First-principles data

r2SCAN run on In on Zr's site in amorphous Ru50Zr50, mean over sites (remark: this method missed its lab check; a learned potential made the glass; only 1 site gave a value; sites were chosen for an easy hop of the host's atom) finished: difference in vacancy-mediated diffusion activation energy from Zr self-diffusion, taken as barrier difference less vacancy binding energy = -0.16 eV